7.6×10²⁰ cm⁻³ Ga-doped SiC (polytype 3C, F-43m, C-site dopant fraction 1.56%), periodic dopants in charge state q = 0, undoped lattice parameters from r2SCAN, w/o SOC
functional: TASK on r2SCAN geometries
remark: not checked against measurements
theoretical mean energy of the minority-spin Ga p level in the gap (above the valence band edge): 1.25 eV
theoretical bottom of the minority-spin Ga p level in the gap (above the valence band edge): 0.88 eV
theoretical top of the minority-spin Ga p level in the gap (above the valence band edge): 1.51 eV
filling of the minority-spin Ga p level in the gap: 67 %
share on Ga of the minority-spin Ga p level in the gap: 31 %

4.5×10²⁰ cm⁻³ Ga-doped SiC (polytype 3C, F-43m, C-site dopant fraction 0.926%), periodic dopants in charge state q = 0, undoped lattice parameters from r2SCAN, w/o SOC
functional: r2SCAN meta-GGA
remark: not checked against measurements
theoretical mean energy of the minority-spin Ga p level in the gap (above the valence band edge): 1.06 eV
theoretical bottom of the minority-spin Ga p level in the gap (above the valence band edge): 1.01 eV
theoretical top of the minority-spin Ga p level in the gap (above the valence band edge): 1.11 eV
filling of the minority-spin Ga p level in the gap: 67 %
share on Ga of the minority-spin Ga p level in the gap: 30 %